First-principles data

crystal & symmetry & system & method & remark & result \\
\hline
gas-phase reaction In(OiPr)3 → In(OH)(OiPr)2 + propene & - & - & r²SCAN-D4//PBE0-D3(BJ) & not checked against measurements & single-step barrier height in enthalpy at 298 K 229.4 kJ mol⁻¹ \\
gas-phase ligand exchange WH2Cp2 + Al(CH3)3 → WH(CH3)Cp2 + AlH(CH3)2 & - & - & transition-state theory with Eckart tunneling on ωB97M-V//ωB97X-D3(BJ) & not checked against measurements & decadic logarithm of the reaction rate constant in cm³ per molecule per second at 100 °C in the high-pressure limit -37.4; decadic logarithm of the reaction rate constant in cm³ per molecule per second at 200 °C in the high-pressure limit -32.8; decadic logarithm of the reaction rate constant in cm³ per molecule per second at 300 °C in the high-pressure limit -29.7; decadic logarithm of the reaction rate constant in cm³ per molecule per second at 400 °C in the high-pressure limit -27.6 \\
freestanding (110)-oriented tetragonal HfO2 (P42/nmc) thin film with a thickness of 6 cation layers & - & indices w.r.t. 3.6×3.6×5.2 Å cell, O swapped for 2 F on both sides, 2× per side per 26 Å² & HSE06 on r²SCAN+rVV10 geometries & not checked against measurements; it may have no barrier to the lower form; only metastable & surface energy per unit area (mean of both faces, relative to the crystal and free HF and H2O at 0 K) -1.4 J/m^2; E_form referenced to monoclinic P21/c bulk and free molecular HF and H2O at 0 K -226.4 meV per cation; absolute electrostatic potential energy difference between the vacuum regions on either side of the slab 0.00 eV \\
Nb-substituted SnO2 (P42/mnm, Sn-site dopant fraction x = 6.25%, N_Nb = 1.7×10²¹ cm⁻³) & - & without spin-orbit coupling, periodic arrangement of neutral dopant atoms, undoped bulk r2SCAN cell dimensions & DFT (r2SCAN) & the same calculation in HSE06 missed its lab check; dopant states pin the Fermi level, so the carrier count is an estimate & E_F − E_V 2.632 eV; blue shift of the absorption edge 0.934 eV \\
the gas-phase dissociative electron attachment e⁻ + SiCl2(NMe2) → SiCl2⁻ + NMe2 & - & - & CCSD(T)//ωB97X-D3(BJ) & not checked against measurements & 0 K thermochemical threshold energy 1.12 eV \\
cubic SrTiO3 & Pm-3m & C on O's site & r²SCAN with HSE06 band edges & a further charge may be stable & q_max (stable charge states) 4 e; lowest stable charge state q -2 e \\
pre-reaction complex for the gas-phase abstraction reaction MoCl5 + SiCl3 → MoCl4 + SiCl4 & - & 2S+1 = 3 & ωB97M-V//ωB97X-D3(BJ) & not checked against measurements & relative enthalpy at 298 K (vs. separated reactants) -13.3 kJ mol⁻¹ \\
Ni_2 supported on single-layer h-BN & - & lowest total energy among the structures sampled, no cluster-surface reaction & rev-vdW-DF2 & the same calculation in r2SCAN+rVV10 missed its lab check; the program warned about an electronic state & average binding energy per atom of the supported cluster, free-atom reference (positive = bound) 1.84 eV \\
H interstitial at the SiO2/Si0.75Ge0.25(110) interface (Si0.75Ge0.25 strained to Si) & - & 0.1 Å into the Si0.75Ge0.25 from interface 2, bonded to 1 O at charge +1, bonded to 1 Si at charge -1 & DFT (r2SCAN) & one site in one model; shallow levels aren't counted; its depth differs with its charge & preferred charge state in the p-type limit (Fermi level at the Si0.75Ge0.25 VBM) 1 e; thermodynamically stable charge state at E_F = E_CBM in Si0.75Ge0.25 -1 e \\
amorphous In-Ga-Zn oxide (In:Ga:Zn = 2:1:2) & - & Zn atom (bonded to 3 O and 1 H; to 4 O without the defect; 1.72 Å from the defect) at an O vacancy holding two H (charge 0; as two H on metals; the missing O was bonded to 1 In, 1 Ga and 2 Zn; nearest metals Zn at 2.0 Å, Zn at 2.0 Å, Ga at 2.5 Å, In at 2.8 Å and Zn at 3.1 Å) & DFT (r2SCAN) & not checked against measurements; a learned potential made the glass; includes a lasting rearrangement of the glass; with the core hole its sign may differ & initial-state chemical shift of the Zn 1s binding energy from its mean in the defect-free film 0.38 eV; Zn 1s BE shift (initial state only, same atom, defective minus pristine) 0.34 eV \\
the gas-phase dissociative electron attachment e⁻ + Mo(CO)(PMe3) → Mo(PMe3)⁻ + CO & - & - & r²SCAN-D4//ωB97X-D3(BJ) & not checked against measurements & 0 K thermochemical threshold energy 1.82 eV \\
Si(111) with a monolayer of H (one on each outermost Si atom) & - & etch step (*Si)3Si• + PF5(g) → (*Si)3SiF + PF4(g) (the dangling bond taking F from PF5), A_cell = 1.15 nm² & RPBE//r²SCAN+rVV10 & r2SCAN+rVV10 missed its lab check on barriers; semilocal DFT tends to lower or remove radicals' barriers & activation energy from the adsorbed state 0.71 eV; barrier height relative to the separated reactants 0.81 eV; reverse barrier height measured from the adsorbed product state 1.21 eV; overall reaction barrier, taken as the greatest climb from any state to a later one on the energy profile including desorption 0.81 eV \\
H-terminated Si0.5Ge0.5(100)-(2×1) (one H per dimer atom) & - & reaction Si-H* + Ru(tmm)(CO)3 → Si-Ru(CO)3(tmm·H)* (Ru(tmm)(CO)3 = tricarbonyl(trimethylenemethane)ruthenium), 10 Pa gas pressure, 1.22 nm² cell & transition-state theory on HSE06-D3(BJ)//r²SCAN+rVV10 & r2SCAN+rVV10 missed its lab check on sticking probabilities; from a constrained structure, not a true saddle; one random arrangement of the alloy; with estimated vibrations & log₁₀ of the net reaction rate per surface site (s⁻¹) at 150 °C, side reactions ignored -16.4; log₁₀ of the net reaction rate per surface site (s⁻¹) at 250 °C, side reactions ignored -13.4; log₁₀ of the net reaction rate per surface site (s⁻¹) at 350 °C, side reactions ignored -11.3; log₁₀ of the net reaction rate per surface site (s⁻¹) at 450 °C, side reactions ignored -9.8 \\
the reaction SiF* → F* + Si* on Ru(0001) & - & - & harmonic transition-state theory on optB88-vdW//rev-vdW-DF2 & the same calculation in rev-vdW-DF2 missed its lab check on barriers & log10(k_f/s⁻¹) at 200 °C -4.7; log10(k_f/s⁻¹) at 300 °C -1.6; log10(k_f/s⁻¹) at 400 °C 0.6; lg(k_rev/s⁻¹) at 300 °C, site-normalised, unit coverages 9.1 \\
gas-phase dissociative ionization e⁻ + TiCl3(NEt2) → TiCl2(NEt2)⁺ (rearranged) + Cl + 2 e⁻ & - & - & r²SCAN-D4//ωB97X-D3(BJ) & not checked against measurements & 0 K thermochemical threshold energy 11.42 eV \\
MoS2 monolayer with an H adatom density of 11.5 nm⁻² & - & 1.40 nm² slab cell & r²SCAN+rVV10 & a rebuilt layer, which a real surface needn't reach & E_VBM − E_vac of the slab -4.69 eV; E_CBM − E_vac of the slab -4.23 eV \\
amorphous InGaZnO4 & - & O atom (bonded to 2 In, 1 Ga and 1 Zn; 3.81 Å from the defect) at interstitial H (charge -1; as H on metal; nearest metals Zn at 1.6 Å, Zn at 1.7 Å, In at 3.2 Å, In at 3.2 Å and Ga at 3.3 Å) & DFT (r2SCAN) & such values missed their lab check; a learned potential made the glass; usually not the lowest form at this charge & NQCC C_Q for ¹⁷O 2.47 MHz; EFG asymmetry parameter η 0.44 \\
extra Li atom in low-density amorphous SiO2 & - & midgap Fermi level & HSE06 on r²SCAN geometries & not checked against measurements; the glass is a bond-switching model & most stable charge state 1 e \\
gaseous As(NMe2)2 & - & name: bis(dimethylamido)arsenic & ωB97M-V//ωB97X-D3(BJ) & - & arsenic 4p content of the orbital containing the added electron in the relaxed negative ion 94 %; RMS radius of the excess-electron orbital in the relaxed anion 1.8 angstrom \\
[BOF2(OH)]²⁻(aq) & - & singlet, tetrahedral structure & ωB97M-V/SMD//B3LYP-D4 with no outer waters & - & HOMO level -8.686 eV; LUMO energy (may be a diffuse state) 0.978 eV; solvation free energy (continuum model) -1052.0 kJ mol⁻¹; μ (center-of-mass origin) 7.11 D \\
low quartz (silicon(IV) oxide) & - & B(Si)-V(O) complex, in the q = +1 charge state & DFT (r2SCAN) & - & net atomic charge from Bader analysis for one Si atom 5.0 Å from the center of the defect 3.23 e; net atomic charge from Bader analysis for one O atom 5.2 Å from the center of the defect -1.62 e; q_Bader(Si) averaged over 2 atoms 5.2 Å from the defect center 3.21 e; net atomic charge from Bader analysis for one O atom 6.6 Å from the center of the defect -1.61 e \\
gas-phase reaction SiH2Me2 → SiH2Me + Me & - & - & ωB97M-V//PBE0-D3(BJ) & - & ΔH_diss(298 K) of the bond 383.7 kJ mol⁻¹; free energy change ΔG for the reaction at 298 K, 1 bar 334 kJ mol⁻¹; free energy change ΔG for the reaction at 500 K, 1 bar 300 kJ mol⁻¹; free energy change ΔG for the reaction at 700 K, 1 bar 267 kJ mol⁻¹ \\
HfZrO4 & Pc & vacancy of Zr next to interstitial H, polar orthorhombic phase, Hf and Zr in alternate (001) planes, charge -1, C1 symmetry, local vibrational mode: the 2nd highest of 3, a bend or wag of H across its bond to O & PBEsol at r²SCAN's lattice & - & mode frequency (harmonic) 1001 1/cm \\
bare CoSi2(111) slab whose topmost trilayer is Si–Co–Si & - & surface Co atom (bonded to 7 Si, and to W of the adsorbate; 0.2 Å below the adsorbate-free surface's top heavy atom) beside reacted WF6 (split into F5W (on Co and Si) and F (on Si)), adsorbed at a surface density of 0.91 × 10¹⁴ per cm² & r²SCAN ΔSCF on r²SCAN+rVV10 geometries & its lab check passed, but had no case like this; its calibration, in a metal, may not carry over; other products may be lower & binding energy E_b of the cobalt 2p3/2 level with respect to the Fermi energy after calibration to one experimental line 779.30 eV \\
NbSi2 & P6222 & randomly placed interstitial O atoms, 5.8 per 100 lattice sites, atoms at rest, averaged over directions & r²SCAN + Kubo-Greenwood on PBEsol geometries & not checked against measurements & residual resistivity ρ_0 207 μΩ-cm; ratio of residual resistivity ρ_0 to defect content 36 μΩ cm per % of sites \\
outward diffusion of C at the Ta(110) surface & - & 1.6 C atoms/nm², from its most stable site 2.15 to 4.3 Å deep to that up to 2.15 Å deep & RPBE + harmonic transition-state theory on rescaled rev-vdW-DF2 geometries and vibrations & - & log₁₀[k(200 °C)/s⁻¹] -7.0; log₁₀[k(300 °C)/s⁻¹] -3.5; log₁₀[k(400 °C)/s⁻¹] -1.0 \\
gaseous FeI2(CO) & - & name: carbonyldiiodoiron & ωB97M-V without VV10//ωB97X-D3(BJ) & - & molecular dipole moment 2.92 D \\
OsAl & Pm-3m & carbon displaced off-center from the aluminum lattice site & LAK + defect scattering theory & not checked against measurements; may not be converged with the cell's size; spin-orbit coupling would change it & specific residual resistivity (dilute limit) 5.74 μΩ cm per at.% \\
amorphous In-Ga oxide (In:Ga = 1:5) & - & O atom (of a hydroxyl; neighbours Ga at 1.88 Å (which has 5 O), Ga at 1.95 Å (6 O); H at 1.004 Å; 1.0 Å from the defect) at interstitial H (charge -1; as a hydroxyl; nearest metals Ga at 2.3 Å, Ga at 2.4 Å, In at 2.6 Å, Ga at 2.8 Å and Ga at 3.0 Å) & DFT (r2SCAN) & not checked against measurements; a learned potential made the glass; metals trap two of the electrons, and in HSE06 such forms are almost never as stable as charge +1; without the cell's charged background, about 0.2 eV higher per unit of positive charge; with the core hole its sign may differ & initial-state chemical shift of the O 1s binding energy from its mean in the defect-free film 0.02 eV; O 1s BE shift (initial state only, same atom, defective minus pristine) 0.09 eV \\
non-crystalline In–Ga–Zn oxide with [In]:[Ga]:[Zn] = 2:1:1 & - & O atom (bonded to 1 In and 2 Ga; 3.46 Å from the defect) at an O vacancy (charge 0; the missing O was bonded to 3 In and 1 Ga; nearest metals In at 1.8 Å, Ga at 1.9 Å, In at 2.6 Å, In at 3.4 Å and In at 3.6 Å) & DFT (r2SCAN) & such values missed their lab check; a learned potential made the glass & NQCC C_Q for ¹⁷O 5.76 MHz; EFG asymmetry parameter η 0.31 \\
alpha-aluminum(III) oxide & - & Al(i), charge -2, spin 1/2, about C3 symmetry, nucleus: Al with 3 O at 1.80 Å and 1 Al at 2.25 Å, part of the defect, 2.42 Å from the atom with the most spin & r²SCAN on HSE06 geometries & the state is in doubt & ²⁷Al quadrupolar coupling constant -25.3 MHz; net unpaired spin inside the atomic Voronoi polyhedron 0.313 electrons \\
wz-Al0.83Sc0.17N with a cation-site Lu concentration of 16.7% & - & fully relaxed Al32Sc8Lu8N48 supercell, one special quasi-random structure & DFT (PBEsol) & - & piezoelectrically stiffened longitudinal sound velocity along the c axis 7.21 km s⁻¹ \\